formula	symmetry	method	remark	result
orthorhombic Ag1 Au1 Ni1 O4	Imma, No. 74	r2SCAN+U	-	K_0 137 GPa
monoclinic Cl6 Na1 Np1 Tl2	C2/m, No. 12	r2SCAN+rVV10 shifted to the HSE06 gap	-	n_b(589 nm) 1.86; refractive index for 589 nm light polarised parallel to the a-axis 1.87; refractive index at 589 nm normal to the ab plane 1.91
SrZn2Al4	Cmmm	r²SCAN	-	λ at the reflectance dip 580 nm; R_min at the reflectivity dip 69 %
monoclinic K2 Ni2 S4 U1	C2/m, No. 12	r²SCAN	-	spin polarization at the Fermi level -96 %
monoclinic Mo1 Nb1 Se5	P21/m, No. 11	r2SCAN+rVV10	-	⟨q_Bader⟩(Nb) 1.63 e; ⟨q_Bader⟩(Mo) 1.07 e; ⟨q_Bader⟩(Se) -0.54 e
tetragonal Ag1 Cu1 F6 Fr2	I4/mmm, No. 139	r²SCAN	-	mean atomic volume 17.1 A^3/atom
monoclinic C10H19NO	P21, No. 4	r2SCAN+rVV10	-	2p-projected electron count per N site in the occupied bands 3.8; N 2p-band center vs. VBM (occupied states) -4.75 eV
orthorhombic Co2 Ga3 Mg1	Cmcm, No. 63	r²SCAN	-	maximum spin moment within an atomic sphere 0.96 μ_B
orthorhombic La2 Mg4 Ni1 Pd1	Amm2, No. 38	r²SCAN	-	4d-projected electron count per Pd site in the occupied bands 9.4; occupied Pd 4d band centre relative to E_F -3.41 eV
rhombohedral Cs1 La1 O2	R-3m, No. 166	r²SCAN	-	enthalpy of formation -2.80 eV per atom
monoclinic Co3 O14 P4 Pb1	P21/c, No. 14	r2SCAN+U	-	elastic constant C11 154 GPa; elastic constant C12 65.4 GPa; elastic constant C13 76.0 GPa; elastic constant C22 133 GPa; elastic constant C23 70.4 GPa; elastic constant C33 203 GPa
tetragonal Ag1 Mg4 Zr1	P4/mmm, No. 123	r²SCAN	metallic, and in good metals electrons carry most of the heat	Pugh ratio (K/G) 1.60; longitudinal elastic wave velocity (v_l) 5.15 km/s; transverse elastic wave velocity v_t 3.01 km/s; average elastic wave velocity v_m 3.33 km/s; Debye temperature 362 K; minimum lattice thermal conductivity κ_min 0.82 W m-1 K-1
tetragonal Nb1 Ta8	I4/mmm, No. 139	r²SCAN	-	DOS(E_F) 1.30 per eV per atom
orthorhombic Ca1 Ga1 Rh1 Zn2	Imm2, No. 44	r²SCAN	-	spectral width of the hyperbolic regime 0.00 eV; absorptive part ε_2 of the interband dielectric function averaged from 800 to 2500 nm 40
La8AuIn2	C2/m	r²SCAN	-	La-5d N(E_F) per eV per La atom 0.83; La-4f N(E_F) per eV per La atom 0.10; Au-5d N(E_F) per eV per Au atom 0.090; In-5s N(E_F) per eV per In atom 0.014; In-5p N(E_F) per eV per In atom 0.20
triclinic Cu1 F1 O3 V1	P-1, No. 2	r2SCAN+U	-	Curie-Weiss temperature θ_CW -6.1 K
orthorhombic Al4 Co1 Sr1	Pmma, No. 51	r²SCAN	-	⟨q_Bader⟩(Sr) 1.28 e; ⟨q_Bader⟩(Co) -4.33 e; ⟨q_Bader⟩(Al) 0.76 e
rhombohedral Cu2 O4 Zn1	R3m, No. 160	r²SCAN	-	DOS(E_F) 0.43 per eV per atom
Hf4AlSi4	C2/m	r²SCAN	-	real permittivity ε′ at 633 nm 2.5; ε_2 at 633 nm 20
triclinic Ag1 Mn1 O3	P-1, No. 2	r2SCAN+U	-	4d-projected electron count per Ag site in the occupied bands 9.4; occupied Ag 4d band centre relative to E_F -3.20 eV; 3d-projected electron count per Mn site in the occupied bands 4.8; occupied Mn 3d band centre relative to E_F -4.25 eV; 2p-projected electron count per O site in the occupied bands 4.9; occupied O 2p band centre relative to E_F -3.44 eV
hexagonal Ca2 Li1 P3 Zn2	P63/mmc, No. 194	r2SCAN shifted to the HSE06 gap	-	calculated absorption onset energy minus bandgap 0.90 eV; E_onset (direct absorption, α = 10/μm) 3.00 eV; α at 589 nm (direct transitions only) 0.53 per μm; ideal solar cell efficiency η (thickness L = 0.5 μm, direct absorption) 12.3 %
triclinic C8H14Cl2N2O2Pd	P-1, No. 2	r2SCAN+rVV10 shifted to the HSE06 gap	-	refractive index n (λ → ∞) 1.71; ε_∞ 2.94; RI at 589 nm 1.74; static electronic birefringence 0.069; birefringence at 589 nm 0.078; Abbe number 36
tetragonal Mg1 Ru1 Sc2	P4/mmm, No. 123	r²SCAN	-	absorption cross section per unit volume of a small sphere in water from 400 to 700 nm 18 μm²/μm³; absorption cross section per unit volume of a small sphere in water from 700 to 1350 nm 5.7 μm²/μm³
orthorhombic Ba1 Cu1 Se2 Te1 Y1	Cmcm, No. 63	r2SCAN+rVV10 shifted to the HSE06 gap	-	calculated absorption onset energy minus bandgap 0.84 eV; E_onset (direct absorption, α = 10/μm) 3.33 eV; α at 589 nm (direct transitions only) 0.38 per μm; ideal solar cell efficiency η (thickness L = 0.5 μm, direct absorption) 12.1 %